DFT results

## gadolinium-doped HfO2 in the polar Pca2_1 phase, Gd on 6.25% of cation sites with compensating V_O on 1.56% of O sites, one Hf30Gd2O63 quasi-random supercell as a single-domain (111) film, equibiaxial strain of +1%, Voigt axes set with 1 on the long axis and 3 on the polarization vector counted from the fluorite structure
PBEsol results
remark: not checked against measurements
piezoelectric constant e33: -1.24 C/m²
piezoelectric constant e31: -1.70 C/m²
piezoelectric constant e32: -1.44 C/m²
piezoelectric constant e15: -0.27 C/m²
piezoelectric constant e24: 0.65 C/m²

## Si, vacancy neighboring hydrogen at an interstitial site (v(Si)–H(i)), charge 0, Cs symmetry, local vibrational mode: the 3rd highest of 3, a bend or wag of H across its bond to Si
HSE06 at r2SCAN's lattice results
harmonic wavenumber (64-site cell, one k-point): 599 cm-1

## the reaction Al(C2H5)3* → Al(C2H5)2* + C2H5* on Al/Ni-terminated NiAl(110) precovered with 5.3 C2H5 per nm², 0.94 nm² cell
harmonic transition-state theory on r2SCAN+rVV10//rev-vdW-DF2 results
remark: the same calculation in rev-vdW-DF2 missed its lab check on clean surfaces' barriers; the layer rearranges into a lower form than its reference; an adsorbed state may be short-lived; counts from the reactant's rearranged layer; the top may be too high, as its layer is in a higher form than the reactant's; may be too fast, as any rise to the separated fragments isn't counted
log10 of the forward rate constant in s⁻¹ (200 °C): -7.6
log10 of the forward rate constant in s⁻¹ (300 °C): -4.7
log10 of the forward rate constant in s⁻¹ (400 °C): -2.6

## HfO2 (P42/nmc), As on O's site
r2SCAN results
distance from the As atom to its nearest neighbour, Hf (charge -1): 2.44 Å
displacement of the As atom from the lattice site (charge -1): 0.41 Å

## bare Ge(001)-2×1 surface, reaction PH3(g) → PH2* + H* (dissociative adsorption; PH2 goes to the Ge atom and H to the Sn atom) at the two atoms of one dimer (bare Ge and bare Sn), 2.56 nm² surface cell
HSE06-D3(BJ)//r2SCAN+rVV10 results
remark: r2SCAN+rVV10 missed its lab check on barriers
activation barrier (from the adsorbed state): 1.23 eV
transition-state energy (relative to the separated reactants): 0.05 eV
reverse barrier: 1.31 eV

## the reaction cyclo[C(CCH3)CCHCHCH]* → cyclo[C(CCH3)CCCHCH]* + H* on Ni/Si-terminated NiSi(111)
r2SCAN+rVV10//rev-vdW-DF2 results
remark: the same calculation in rev-vdW-DF2 missed its lab check
activation barrier from the adsorbed reactant: 0.72 eV

## 4H-SiC, oxygen atom occupying a carbon lattice site neighboring a sulfur atom occupying a carbon lattice site (O(C)–S(C)), 4H polytype, charge +2, C1 symmetry, local vibrational mode: the only one, in a phonon gap
RPBE at r2SCAN's lattice results
remark: its lab check passed, but had no case like this
harmonic wavenumber: 656 cm-1

## rutile GeO2 (P42/mnm), tin atom occupying a germanium lattice site (Sn(Ge)), neutral charge state
PBEsol results
distance from Sn to O (the 4 nearest O): 2.01 Å
stretching force constant between Sn and O (the 4 nearest O): 11.5 eV/Å²
distance from Sn to O (the 5th to 6th nearest O): 2.02 Å
stretching force constant between Sn and O (the 5th to 6th nearest O): 10.3 eV/Å²

## a-InGaZnO (In:Ga:Zn = 2:2:1), O atom (bonded to 3 In and 1 Zn; 2.92 Å from the defect) at interstitial H (charge -1; as H on metal; nearest metals Ga at 1.8 Å, In at 1.9 Å, Ga at 2.8 Å, In at 3.1 Å and In at 3.3 Å)
LAK on r2SCAN geometries results
remark: such values missed their lab check; a learned potential made the glass; usually not the lowest form at this charge; the sign means little, as η is near 1
quadrupole coupling C_Q of ¹⁷O: -2.58 MHz

## Rh (Fm-3m), diffusion of interstitial bromine, Br adjacent to 6 Rh at the highest saddle of the three-dimensional diffusion path, with host Rh shifted out of lattice positions
r2SCAN results
Bader charge of Br: -0.03 e
Bader volume of Br: 13.1 Å³

## gaseous CF3Br, name: bromotrifluoromethane
PBE0-D3(BJ)//ωB97X-D3(BJ) results
vertical ionization energy: 11.69 eV

## dissociation step *AlH(CH3)Cl → *AlHCl + *CH3 on the (110) facet of RhAl terminated by both Al and Rh
harmonic transition-state theory on r2SCAN+rVV10//rev-vdW-DF2 results
remark: the same calculation in rev-vdW-DF2 missed its lab check on barriers
log10 of the forward rate constant in s⁻¹ (200 °C): 6.4
log10 of the forward rate constant in s⁻¹ (300 °C): 7.5
log10 of the forward rate constant in s⁻¹ (400 °C): 8.2
log10 of the reaction probability per collision from the gas (300 °C): 0.0